Formula; Symmetry; Functional; Result
SrMgAg4; F-43m; r²SCAN; "elastic stiffness constant C11 81.7 GPa; elastic stiffness constant C12 52.7 GPa; elastic stiffness constant C44 20.2 GPa"
PbBa4TeBr2; P2/m, No. 10; r2SCAN+rVV10; "5p-projected electron count per Ba site in the occupied bands 6.0; barium 5p band centre (filled states only, Fermi level at zero) -14.50 eV; 6s-projected electron count per Pb site in the occupied bands 1.8; lead 6s band centre (filled states only, Fermi level at zero) -7.61 eV; 6p-projected electron count per Pb site in the occupied bands 4.5; lead 6p band centre (filled states only, Fermi level at zero) -0.65 eV"
Cs5SiAs3; Pnma; r2SCAN+rVV10 shifted to the HSE06 gap; "calculated absorption edge offset above E_g 0.23 eV; E_onset (direct absorption, α = 10/μm) 2.12 eV; direct-transition absorption coefficient α(589 nm) 9.1 per μm; limiting efficiency of a 0.5-micrometre-thick solar cell based on the direct absorption spectrum 25.2 %"
Ca2BiInO6; R-3; r²SCAN; calculated VBM–CBM gap 1.7 eV